Calculated properties

## cubic Y4PTe3 [Pm-3m, #221]
SevenNet-l3i5 (machine-learned potential) results
bulk modulus B0: 65 GPa

## trigonal ordered Cd0.5Zn0.5Te [P3m1, #156]
PET-OMAD-S (machine-learned potential) results
bulk modulus B0: 43 GPa

## rhombohedral Zn2HfPbO6 [R3, #146]
SevenNet-l3i5+D3(BJ) (machine-learned potential) results
bulk modulus B0: 153 GPa

## Sr3BAsO3 [P63/mmc]
MACE-MPA-0 (machine-learned potential) results
bulk modulus B0: 58 GPa